[r²SCAN+U] BiNiReO6 (Cc, no. 9): largest atomic moment = 1.67 μB, magnetisation = 0.00 T, lead of parallel spins over the best other order = -5 meV per magnetic atom